HSE06 predicts that a C interstitial defect in zinc-blende SiGe (an ordered alloy, net spin 0 μB at charge 0 and 1 μB at charge -1) (remark: such values missed their lab check) has an emission width at 0 K (electron capture at charge 0) of 0.03 eV and an emission width at 0 K (hole capture at charge -1) of 0.13 eV.
HISS predicts that an Os-for-Si substitution in β-trisilicon tetranitride (net spin 2 μB at charge -4 and 1 μB at charge -5, in a metastable form at charge -4) (remark: one charge is never the lowest (negative U); an unsure charge correction; such values missed their lab check) has an emission width at 0 K (electron capture at charge -4) of 0.53 eV and an emission width at 0 K (hole capture at charge -5) of 0.51 eV.
r2SCAN predicts that a Cu-for-Ga substitution in wurtzite gallium mononitride [P63mc] (net spin 2 μB at charge 0 and 1 μB at charge -1) (remark: such values missed their lab check) has an emission width at 0 K (hole capture at charge -1) of 0.33 eV.
HSE06 gives a C vacancy paired with a C vacancy in 4H-carborundum (on the quasi-cubic site of C and the quasi-cubic site of C, net spin 0 μB at charge 0 and 1 μB at charge -1) (remark: such values missed their lab check) an emission width at 0 K (hole capture at charge -1) of 0.37 eV.
HISS predicts that a C interstitial defect in baddeleyite-type hafnium(IV) oxide (net spin 1 μB at charge -3 and 0 μB at charge -4, in a metastable form at charge -4) (remark: one charge is never the lowest (negative U); the same atoms are lower as another defect; the host also self-traps holes; such values missed their lab check) has an emission width at 0 K (hole capture at charge -4) of 0.44 eV.
DD-r2SCAN gives a Te-for-O substitution in quartz (silicon(IV) oxide) [P3221] (net spin 1 μB at charge +1 and 0 μB at charge 0) (remark: such values missed their lab check) an emission width at 0 K (electron capture at charge +1) of 0.60 eV and an emission width at 0 K (hole capture at charge 0) of 0.59 eV.
HISS gives Cu at a substitutional site in C (carbon) [Fd-3m] (net spin 3 μB at charge 0 and 2 μB at charge -1) (remark: such values missed their lab check) an emission width at 0 K (hole capture at charge -1) of 0.23 eV.
HISS predicts that a Te-for-O substitution in baddeleyite (zirconium(IV) oxide) (on the O site with 3 Zr neighbours at a mean 2.09 Å, net spin 0 μB at charge 0 and 1 μB at charge -1) (remark: the host also self-traps holes; such values missed their lab check) has an emission width at 0 K (hole capture at charge -1) of 0.53 eV.
HISS gives Pt on Si's site in diamond cubic Si [Fd-3m] (net spin 1 μB at charge +1 and 0 μB at charge 0) (remark: the spin is unsure; such values missed their lab check) an emission width at 0 K (hole capture at charge 0) of 0.13 eV.